DFT results

Crystal, Case, Functional, Remark, Fermi contact term for ¹¹⁵In [MHz], Principal hyperfine parameter Aii of ¹¹⁵In (smallest in magnitude) [MHz], Second-strongest principal hyperfine coupling to the indium-115 nucleus [MHz], Largest-magnitude eigenvalue of the In-115 hyperfine matrix [MHz]
low-density amorphous InGaZnO4 (5.53 g/cm³), "In atom (neighbours O at 2.10, 2.11, 2.12, 2.14 and 2.35 Å; nearest metal Zn at 2.99 Å; 4.77 Å from the defect) at an O vacancy (charge +1; the missing O was bonded to 2 In and 1 Ga; nearest metals Ga at 1.8 Å, In at 2.4 Å, In at 3.0 Å, Zn at 3.1 Å and In at 3.4 Å)", LAK on r2SCAN geometries, not checked against measurements; a learned potential made the glass; it may ionize in a larger cell; the isotropic part lacks core polarization; this form is never the stable one in HSE06, 118, 115, 115, 122